| crystal | symmetry | case | method | result |
|---|---|---|---|---|
| tetragonal CNiRh2Zn | P4/mmm | - | MACE-MPA-0 (machine-learned potential) | lowest zone-center optical phonon frequency (negative if imaginary) 84.18 cm^-1 |
| monoclinic CdPb3S6Sn2 | Pm | at p = 3 GPa | SevenNet-0 (machine-learned potential) | lowest zone-center optical phonon frequency (negative if imaginary) 28.35 cm^-1 |
| Heusler HfInPd2 | - | - | optB88-vdW | lowest zone-center optical phonon frequency (negative if imaginary) 97.99 cm^-1 |
| orthorhombic Al2BaS2Se2 | Cccm | - | r²SCAN | lowest zone-center optical phonon frequency (negative if imaginary) 35.71 cm^-1; isotropic average of the lattice thermal conductivity tensor at 300 K 2.544 W/m·K; average lattice thermal conductivity of the isotopically pure crystal at 300 K 2.576 W/m·K |
| orthorhombic CNbZr2 | Cmcm | - | PBEsol | lowest zone-center optical phonon frequency (negative if imaginary) 52.54 cm^-1 |
| orthorhombic AgPdRhZr | Pmmm | - | r²SCAN | lowest zone-center optical phonon frequency (negative if imaginary) 121.8 cm^-1 |
| rhombohedral CuNO3 | R-3c | - | PBEsol | lowest zone-center optical phonon frequency (negative if imaginary) 108.6 cm^-1; isotropic average of the lattice thermal conductivity tensor at 300 K 1.333 W/m·K; κL (⊥ c, 300 K) 1.373 W/m·K; lattice thermal conductivity parallel to c (300 K) 1.253 W/m·K; average lattice thermal conductivity of the isotopically pure crystal at 300 K 1.337 W/m·K |
| cubic Laves phase Cr2Nb | - | uniaxial [110] strain of +1.2% | PET-OMat-S (machine-learned potential) | lowest zone-center optical phonon frequency (negative if imaginary) 184.9 cm^-1 |
| triclinic BrCl3CsOV | P1 | - | r²SCAN | lowest zone-center optical phonon frequency (negative if imaginary) 45.71 cm^-1 |
| orthorhombic As2B3InSb2 | Amm2 | - | MACE-MPA-0 (machine-learned potential) | lowest zone-center optical phonon frequency (negative if imaginary) 46.43 cm^-1 |
| magnetite (Fe3O4) | - | at p = 10 GPa | r²SCAN | lowest zone-center optical phonon frequency (negative if imaginary) 132.9 cm^-1 |
| A15 AuNb3 | - | (111) in-plane biaxial strain of -1.5% | r²SCAN | lowest zone-center optical phonon frequency (negative if imaginary) 78.80 cm^-1 |
| NbO | R-3m | - | HSE06 | lowest zone-center optical phonon frequency (negative if imaginary) 284.8 cm^-1 |
| kesterite Cu2GeTe4Zn | - | uniaxial [100] strain of +2% | LDA | lowest zone-center optical phonon frequency (negative if imaginary) 55.28 cm^-1 |
| tetragonal BaBiCaF | P4/nmm | - | BEEF-vdW | lowest zone-center optical phonon frequency (negative if imaginary) 36.53 cm^-1 |
| Lu2Ni2Al | Immm | - | SevenNet-l3i5 (machine-learned potential) | lowest zone-center optical phonon frequency (negative if imaginary) 86.90 cm^-1 |